Calculated properties

We ran rev-vdW-DF2 on OsOCl2 [Immm, #71] and found that its volume is 18.5 Å³ per atom.
When the Ti-Co-Al compound TiCoAl5 [P4/mmm, #123] is calculated with r²SCAN, the volume is 15.0 Å³ per atom.
We ran r²SCAN on RhPt8Pd2 [C2/m] and found that its volume is 15.1 Å³ per atom.
We ran EAM (force field) on the Ag-Cu compound Ag7Cu3 [P4/mmm, #123] and found that its volume is 15.5 Å³ per atom.
When MgNbPt2 [P4/mmm] is calculated with PBEsol, the volume is 15.6 Å³ per atom.
We ran optB86b-vdW on yttrium scandium indium carbide (YSc2InC) [P4/mmm, #123] and found that its volume is 20.1 Å³ per atom.
We ran r²SCAN on ordered Mo0.5W0.5Pt2 [C2/m, #12] and found that its volume is 15.2 Å³ per atom.
When hafnium platinum selenide (Hf3PtSe8) [C2/m, #12] is calculated with r2SCAN+D3(BJ)-ATM, the volume is 24.8 Å³ per atom.
When NbMoS3Se [P1, #1] is calculated with rev-vdW-DF2, the volume is 19.0 Å³ per atom.
We ran r²SCAN on Zr3FeN [Cmcm] and found that its volume is 16.1 Å³ per atom.
We ran r²SCAN on the Mn-Pd-Au compound Mn2Pd3Au6 [C2/m, #12] and found that its volume is 16.3 Å³ per atom.
We ran r2SCAN+rVV10 on the Ta-Ni compound Ta8Ni [I4/mmm, #139] and found that its volume is 17.1 Å³ per atom.
We ran EAM (force field) on the W-Ta-Mo compound W5TaMo3 [Imm2, #44] and found that its volume is 16.0 Å³ per atom.
When ordered K0.25Na1.75O [Imm2, #44] is calculated with r²SCAN, the volume is 17.3 Å³ per atom.
We ran LDA on the W-Pd compound WPd4 [I4/m, #87] and found that its volume is 14.2 Å³ per atom.
We ran MACE-MPA-0+D3(BJ) (machine-learned potential) on ordered Hf0.5Zr0.5STe [P2/m, #10] and found that its volume is 25.6 Å³ per atom.